Computed values

At the r²SCAN+rVV10 level, trigonal VHf2S3Te3 [P3m1] shows a magnetization M of 0.14 μ_B/atom.

According to DFT (r2SCAN), monoclinic Al4AgZnAu4Sr2 [C2/m] (under an applied pressure of 2 GPa) has an a of 16.61 angstrom, a lattice constant b of 4.376 angstrom, a lattice parameter c of 7.576 angstrom, a density of 8.425 g/cm3, a mean nearest-neighbour (NN) spacing of 2.708 angstrom and a minimum first-shell distance around Al of 2.521 angstrom.

At the G0W0+BSE level, Ag2MgHgF6 [R3] (on the lattice of Na2MgHgF6) shows a binding energy E_bind of the lowest momentum-direct exciton of 0.939 eV and a refractive index at λ = 589 nm from the Bethe–Salpeter equation of 1.709.

According to DFT (PBEsol), hexagonal ZnCaOS [P63mc] (remark: without LO-TO splitting) has a top zone-centre optical mode of 605 1/cm.